Calculated properties

At the HSE06+D3(BJ) level, an O vacancy in the near-interface region of amorphous HfO₂ on a single WS₂ layer (3-coordinated site (all Hf) in amorphous HfO₂, 4.2 Å away from interface 1) (remark: one site in one model; one charge is only metastable; a lower structure may be missing; this method missed its lab check) shows an E_t − E_V (+2/+1, ML WS₂) of 2.30 eV, a transition level below conduction band of monolayer WS2 (+2/+1) of -0.23 eV, a +2/+1 trap level above the valence band edge of amorphous HfO₂ of 3.59 eV, a CTL (+2/+1) depth below the a-HfO₂ CBM of 1.97 eV, an E_t − E_V (+2/0, ML WS₂) of 2.29 eV and a transition level below conduction band of monolayer WS2 (+2/0) of -0.22 eV.